gaseous Ru(CO)2(N2), name: dicarbonyl(dinitrogen)ruthenium by G0W0@ωB97X-D3(BJ)//ωB97X-D3(BJ) (remark: not checked against measurements) => vertical ionization energy from occupied level 1 (counted from the HOMO, degenerate levels as one) 7.1 eV, vertical ionization energy from occupied level 2 (counted from the HOMO, degenerate levels as one) 8.4 eV, vertical ionization energy from occupied level 3 (counted from the HOMO, degenerate levels as one) 9.6 eV, vertical ionization energy from occupied level 4 (counted from the HOMO, degenerate levels as one) 14.6 eV, vertical ionization energy from occupied level 5 (counted from the HOMO, degenerate levels as one) 15.0 eV, vertical ionization energy from occupied level 6 (counted from the HOMO, degenerate levels as one) 15.4 eV
reactant complex of the gas-phase reaction Hf(N(CH3)2)4 + C6H5OH → Hf(OC6H5)(N(CH3)2)3 + HN(CH3)2, singlet; second reactant: a molecular model of a phenolic hydroxyl; surface modeled: an oxidised carbon mask, or a resist by PW6B95-D3(BJ)//ωB97X-D3(BJ) (remark: not checked against measurements) => H(298 K) − ΣH(free reactants, 298 K) -41.5 kJ mol⁻¹
alpha-cristobalite SiO₂ (101) surface carrying 4.9 × 10¹⁴ single silanols/cm², band of the Si-O stretch of OH bonded to Hf and Si (one mode per cell) at the reacting site after the step O-Hf(NEtMe)(OH)2* + H2O → O-Hf(OH)3* + HNEtMe (earlier: Hf(NEtMe)4 binds at O-H and loses NEtMe as HNEtMe, then H2O replaces the grafted group's NEtMe with OH, releasing HNEtMe (twice)), 1.6 nm² cell by PBEsol (remark: not checked against measurements; the product may have lower forms; rough, from few k-points) => per-cell infrared absorption intensity summed over x and y in the surface plane 160 km/mol
gallium arsenide [F4̄3m], cleavage along a (110) plane decorated with H interstitials, 4.4 H per nm² or 1 per primitive cell of the plane, neutral cell, cut between atomic planes 2.00 Å apart, with Ga and As outermost on both sides by r2SCAN (remark: the guests' form in the crystal is probably only metastable) => tensile stress across the cleavage plane when rigidly opened by 0.25 Å 9.27 GPa, tensile stress across the cleavage plane when rigidly opened by 0.45 Å 10.9 GPa, tensile stress across the cleavage plane when rigidly opened by 0.65 Å 10.2 GPa, tensile stress across the cleavage plane when rigidly opened by 0.9 Å 7.02 GPa, tensile stress across the cleavage plane when rigidly opened by 1.4 Å 1.90 GPa, tensile stress across the cleavage plane when rigidly opened by 2.2 Å 0.68 GPa